Crystal	Symmetry	Case	Functional	Remark	Result
a-Al2O3 with an OH site density of 7.2 sites/nm²	-	reaction O-H* + AlMe2(OiPr) → O-AlMe(OiPr)* + CH4 (AlMe2(OiPr) = isopropoxodimethylaluminium), 1.11 nm² supercell	ωB97M-V//r²SCAN+rVV10	r2SCAN+rVV10 missed its lab check on barriers; includes a surface proton's move; one patch of a glass that a learned potential made; the slab has a lower form	ΔE‡ (from the adsorbed state) 1.00 eV
tetragonal rutile tin dioxide	-	F(O)–V(O) pair, in the q = +1 charge state	r2SCAN	-	average net Bader charge of 2 tin atoms at a distance of 1.6 Å from the defect centre 2.01 e; average net Bader charge of 3 oxygen atoms at a distance of 2.6 Å from the defect centre -1.27 e; atoms-in-molecules (AIM) charge of one tin atom 3.5 Å from the defect's center 2.59 e; atoms-in-molecules (AIM) charge of one tin atom 3.6 Å from the defect's center 2.42 e; average net Bader charge of 4 oxygen atoms at a distance of 3.9 Å from the defect centre -1.28 e; average net Bader charge of 4 oxygen atoms at a distance of 4.0 Å from the defect centre -1.27 e
SiCl2F* → SiCl2* + F* on the Si-terminated TaSi2(10-12) surface	-	-	RPBE//rev-vdW-DF2	the saddle has no imaginary mode on a rigid slab	barrier height from the adsorbed reactant to the transition state 0.24 eV
amorphous SiBCN with 8% H (modelled as Si28B24N54C8H10)	-	one Ne atom, at one cell's bottleneck, in a ring of 4 Si, 3 B and 7 N atoms, centred 1.85 Å from the nearest atom of the undisturbed glass, closest contact Ne to N 2.25 Å	rev-vdW-DF2 on r²SCAN+rVV10 geometries	not checked against measurements; the glass is a bond-switching model	permeation activation energy E_P (maximum along the most favorable pathway through the glass, measured from the free gas) 1.71 eV; percolation barrier for diffusion through the glass, measured from the deepest site 1.81 eV
non-crystalline In–Ga–Zn oxide with [In]:[Ga]:[Zn] = 2:1:1	-	O atom (bonded to 2 In and 1 Ga; 3.75 Å from the defect) at an O vacancy holding two H (charge +2; as one H on metal and a hydroxyl; the missing O was bonded to 1 In, 1 Ga and 2 Zn; nearest metals In at 1.8 Å, Zn at 2.0 Å, Zn at 2.2 Å, Ga at 2.4 Å and Zn at 3.6 Å)	r2SCAN	not checked against measurements; a learned potential made the glass; without the cell's charged background, about 0.2 eV higher per unit of positive charge; with the core hole its sign may differ	O 1s XPS binding energy shift (initial-state approximation) referenced to the mean of all O sites in the defect-free film 0.19 eV; defect-induced initial-state shift in the O 1s binding energy of the same atom 0.06 eV
amorphous InGaZnO4	-	O atom (bonded to 4 In; 2.89 Å from the defect) at an O vacancy holding one H (charge +1; as H on metal; the missing O was bonded to 1 In, 1 Ga and 1 Zn; nearest metals In at 1.9 Å, Ga at 2.3 Å, Zn at 2.4 Å, In at 2.8 Å and In at 3.4 Å)	r2SCAN	not checked against measurements; a learned potential made the glass; without the cell's charged background, about 0.2 eV higher per unit of positive charge; with the core hole its sign may differ	O 1s XPS binding energy shift (initial-state approximation) referenced to the mean of all O sites in the defect-free film 0.06 eV; defect-induced initial-state shift in the O 1s binding energy of the same atom -0.36 eV
dissociation AlH2(acac)* → AlH2* + acac* on the Al/Sc-terminated Al3Sc(111) surface	-	acac: acetylacetonate	RPBE//rev-vdW-DF2	the reactant is unbound in this method, so this means little	barrier height from the adsorbed reactant to the transition state 0.29 eV
an isolated pair of neutral As atoms	-	lowest electronic state found, relative to the separate atoms	scalar-relativistic ωB97M-V	not checked against measurements	pair interaction energy at an interatomic distance of 2 Å -3.531 eV
Mg-doped layered hexagonal ZnO (33.3% of cation sites, layers held flat)	-	in-plane lattice fixed to that of wurtzite (0001) at +3% biaxial strain, one Zn32Mg16O48 special quasirandom structure	PBEsol	not checked against measurements	lattice constant a 3.342 angstrom; c 4.529 angstrom
Ti(OH)3 + F⁺ + 2e⁻ channel in the electron ionization of gas-phase TiF(OH)3	-	-	B2GP-PLYP-D3(BJ)//ωB97X-D3(BJ)	not checked against measurements	thermochemical threshold at 0 K 23.17 eV
Si(111), with one H on each top Si atom	-	etch step (*Si)3SiH + HCl(g) → (*Si)2SiHCl + *SiH (HCl breaking the Si-Si back bond), 1.15 nm² cell	r²SCAN+rVV10	-	ZPVE correction to the activation barrier from the adsorbed state -0.04 eV; ΔZPE of the transition state relative to the separated reactants -0.02 eV; change in zero-point energy on adsorption, before reaction 0.02 eV; ZPVE correction to ΔE_rxn (product relative to separated reactants) 0.08 eV
Si_2O≡Si dangling bond near the interface in Si(001)/SiO2/Hf0.5Zr0.5O2	-	0.5 Å above the lower Si(001)/SiO2 interface, in the Si, interface 4	HSE06	one site in one model; this method failed its lab check	0/-1 CTL with respect to the VBM of Si 1.10 eV; CTL (0/-1) depth below the Si CBM 0.03 eV; (0/-1) charge transition level above the a-Hf0.5Zr0.5O2 VBM 4.39 eV; E_C − E_t (0/-1, a-Hf0.5Zr0.5O2) 0.92 eV; (0/-1) charge transition level above the a-SiO2 VBM 4.87 eV; E_C − E_t (0/-1, a-SiO2) 2.60 eV
Ir(EtCp)(cod) adsorbed on Ir(111) precovered with 7.4 O per nm²	-	1.61 nm² cell, cod: 1,5-cyclooctadiene	rev-vdW-DF2	includes a transfer of charge that depends on the cell, and is probably overstated	net Bader charge of the adsorbate 0.52 e; adsorption-induced work function change -1.52 eV; highest unscaled harmonic adsorbate frequency ω_max 3157 1/cm
reaction Ni(CO)4* → Ni(CO)3* + CO* on Al/Ni-terminated NiAl(110) precovered with 3.2 CH3 per nm²	-	surface cell area 0.94 nm²	r²SCAN+rVV10//rev-vdW-DF2	the same calculation in rev-vdW-DF2 missed its lab check on clean surfaces' barriers; it may split as it lands	barrier height from the adsorbed reactant to the transition state 0.13 eV
dissociation of adsorbed SiClF into adsorbed SiF and an adsorbed Cl atom on Si-terminated IrSi(011) (axes b < a < c)	-	-	r²SCAN+rVV10//rev-vdW-DF2	the same calculation in rev-vdW-DF2 missed its lab check	barrier height from the adsorbed reactant to the transition state 0.51 eV
Ru	P63/mmc	free-standing 0.43 nm thick (0001) film, 2 atomic layers, 300 K, current along [11-20]	r2SCAN	not checked against measurements	ballistic conductance per unit width for a Fermi level shift of -0.2 eV 9.77 G₀/nm; ballistic conductance per unit width for a Fermi level shift of -0.1 eV 9.58 G₀/nm; ballistic conductance per unit width for a Fermi level shift of +0.1 eV 9.20 G₀/nm; ballistic conductance per unit width for a Fermi level shift of +0.2 eV 12.0 G₀/nm
HBr adsorbed on the Si-terminated NbSi2(10-12) surface	-	-	optB88-vdW//rev-vdW-DF2	the same calculation in rev-vdW-DF2 missed its lab check on binding energies	harmonic Gibbs free energy of adsorption at 10 Pa and 200 °C 0.71 eV; harmonic Gibbs free energy of adsorption at 10 Pa and 300 °C 0.92 eV; harmonic Gibbs free energy of adsorption at 10 Pa and 400 °C 1.12 eV
W(110) (clean surface)	-	reaction Hf(NMe2)4 → Hf(NMe2)3* + NMe2* (Hf(NMe2)4 = tetrakis(dimethylamido)hafnium) at a full inhibitor layer of 1-hexyne (bound by BuCCH → C6H9* + ½ H2; 5.4 per nm²), 1.48 nm² supercell	r²SCAN+rVV10	not checked against measurements; from a constrained structure, not a true saddle	saddle-point energy relative to the isolated reactants 5.65 eV; ΔE‡ (from the adsorbed state) 6.31 eV; ΔE_TS = E_TS(with inhibitor) − E_TS(without inhibitor), best site on each surface 9.23 eV
the gas-phase dissociative electron attachment e⁻ + AsFBr → AsF⁻ + Br	-	-	B2GP-PLYP-D3(BJ)//ωB97X-D3(BJ)	not checked against measurements	thermochemical threshold at 0 K 1.75 eV
non-crystalline In–Ga–Zn oxide with [In]:[Ga]:[Zn] = 1:3:2	-	O atom (neighbours Ga at 1.87 Å (which has 4 O), Ga at 1.92 Å (3 O), In at 2.09 Å (5 O); 2.3 Å from the defect) at an O vacancy (charge 0; the missing O was bonded to 1 In, 1 Ga and 1 Zn; nearest metals Ga at 1.4 Å, Zn at 1.6 Å, In at 2.4 Å, Ga at 3.1 Å and In at 3.4 Å)	r2SCAN	not checked against measurements; a learned potential made the glass; with the core hole its sign may differ	O 1s XPS binding energy shift (initial-state approximation) referenced to the mean of all O sites in the defect-free film 0.12 eV; defect-induced initial-state shift in the O 1s binding energy of the same atom 0.41 eV
non-crystalline In–Ga–Zn oxide with [In]:[Ga]:[Zn] = 3:1:2	-	In atom (neighbours O at 2.07, 2.12, 2.15, 2.23 and 2.28 Å; nearest metal In at 3.28 Å; 3.01 Å from the defect) at an O vacancy (charge +2; the missing O was bonded to 3 In and 1 Zn; nearest metals Zn at 1.9 Å, In at 1.9 Å, In at 2.6 Å, In at 2.9 Å and In at 3.0 Å)	r2SCAN	not checked against measurements; a learned potential made the glass; without the cell's charged background, about 0.2 eV higher per unit of positive charge; with the core hole its sign may differ	In 1s XPS binding energy shift (initial-state approximation) referenced to the mean of all In sites in the defect-free film 0.52 eV; defect-induced initial-state shift in the In 1s binding energy of the same atom 0.56 eV
an isolated pair of neutral Be and Xe atoms	-	lowest electronic state found, head-on collision, by centre-of-mass energy	scalar-relativistic r²SCAN	not checked against measurements	turning-point distance for a collision energy of 1000 eV 0.382 angstrom; turning-point distance for a collision energy of 3000 eV 0.2368 angstrom
the reaction MoCp2* → Mo(cyclo[CCHCHCHCH])(Cp)* + H* on Si-terminated tetragonal MoSi2(112)	-	-	harmonic transition-state theory on optB88-vdW//rev-vdW-DF2	the same calculation in rev-vdW-DF2 missed its lab check on barriers; the barrier may be too low, as DFT didn't follow the whole path	log10 of the forward rate coefficient in s⁻¹ at 200 °C -1.5; log10 of the forward rate coefficient in s⁻¹ at 300 °C 1.0; log10 of the forward rate coefficient in s⁻¹ at 400 °C 2.7; log₁₀(k_−1/s⁻¹), reverse step, per site with θ = 1 for each reacting adsorbate, T = 300 °C -6.4
BaNi2P4	I4/mmm	r2SCAN structure	HSE06 + Boltzmann transport with a constant mean free path	the same calculation in r2SCAN missed its lab check	ordinary Hall coefficient R_0 at 295 K in a weak field parallel to a (negative for electron-like carriers) 8.05 ×10⁻¹⁰ m³/C; normal Hall coefficient at 295 K in a weak magnetic field parallel to c (negative for n-type conduction) 8.02 ×10⁻¹⁰ m³/C; orientation-averaged normal Hall coefficient at 295 K (low field, negative for n-type conduction) 8.04 ×10⁻¹⁰ m³/C
pair of neutral He and Al atoms in vacuum	-	lowest electronic state found, unrestricted calculation	scalar-relativistic r²SCAN	-	spin-squared expectation value ⟨S²⟩ at 1.2 Å 0.77; spin-squared expectation value ⟨S²⟩ at 1.3 Å 0.77; spin-squared expectation value ⟨S²⟩ at 1.4 Å 0.77; spin-squared expectation value ⟨S²⟩ at 1.5 Å 0.77; spin-squared expectation value ⟨S²⟩ at 1.6 Å 0.77; spin-squared expectation value ⟨S²⟩ at 1.8 Å 0.77
Si2N2O (disilicon dinitride oxide)	Cmc21, orthorhombic	Mn(Si), lowest formation energy configuration for each q	r2SCAN	not checked against measurements	ΔV_rel (q = -2, E_F = E_V) 17.2 Å³; relaxation volume for q = -2, E_F at the CBM -4.1 Å³
wurtzite GaN	P63mc	F on N's site, neutral, F relaxed off the site, like an interstitial beside a vacancy, 1e20 defects/cm³	r²SCAN + T-matrix and Boltzmann transport	this method missed its lab check; rough, as an atom is too loosely held to be harmonic	mean defect scattering rate of 1 THz phonons 0.67 ns⁻¹; mean defect scattering rate of 1.5 THz phonons 7.7 ns⁻¹; mean defect scattering rate of 2 THz phonons 170 ns⁻¹; mean defect scattering rate of 3 THz phonons 99 ns⁻¹; mean defect scattering rate of 4 THz phonons 58 ns⁻¹; mean defect scattering rate of 6 THz phonons 65 ns⁻¹
Ti3SiC2 (titanium silicon carbide)	P63/mmc, hexagonal	Al diffusion by exchange with a vacancy, on the Si sublattice, in a pair with one Si vacancy	r2SCAN	this method missed its lab check	diffusion activation energy at constant vacancy concentration 1.06 eV
gas-phase ion-pair formation e⁻ + MoCl2(OEt) → MoCl2⁻ + OEt⁺ (rearranged) + e⁻	-	-	ωB97M-V//ωB97X-D3(BJ)	not checked against measurements	thermochemical threshold at 0 K 7.73 eV
formation of NH3 and SiF3(OH) from SiF3(NH2) and H2O in aqueous solution	-	undissociated species, c = 1 mol/L, pure H2O as implicit solvent only	PBE0-D3(BJ)/SMD//B3LYP-D4	checked against only a few measurements	free energy of reaction ΔG_r (T = 25 °C) -29.2 kJ/mol
OH⁻-mediated Si–Ge bond scission in the SiGe model cluster SiHF2-GeH3 in water	-	with 3 extra explicit water molecules and 1 M etchant, via an associative route	r²SCAN-D4/SMD//B3LYP-D4	this method missed its lab check	ΔG(separated reactants → reactant complex) at 25 °C 32.7 kJ/mol; G_rel of the 1st intermediate (adduct, T = 25 °C, referenced to separated reactants) -54.0 kJ/mol; G_rel(TS2) at 25 °C (Si–Ge bond rupture, isolated reactants = 0) -27.5 kJ/mol; Gibbs free energy of the second intermediate (bond cleaved, new group on the central atom) relative to the separated reactants at 25 °C -51.1 kJ/mol; free energy of the third activated complex (H transfer) relative to the sum of the individual reactant free energies at 25 °C -54.3 kJ/mol; relative free energy of the product complex (PC) at 25 °C, with the sum of the isolated reactants set to zero -150.9 kJ/mol
monoclinic hafnium oxide	-	Ni(Hf), charge +2, spin 1, about C1 symmetry, nucleus: O with 1 Ni at 1.94 Å and 2 Hf at 2.33 to 2.48 Å, with the most spin	HSE06	a lower, rearranged state exists	¹⁷O hyperfine coupling (A_xx + A_yy + A_zz)/3 -31.9 MHz; uniaxial hyperfine constant b of the oxygen-17 nucleus (A∥ = a + 2b) -64.3 MHz; ¹⁷O nuclear quadrupole coupling e²Qq/h -12.7 MHz; electric field gradient asymmetry parameter 0.69; integrated spin magnetization in the atom's Voronoi volume 0.942 electrons; s contribution to the site's PAW-sphere spin magnetisation 0.015 electrons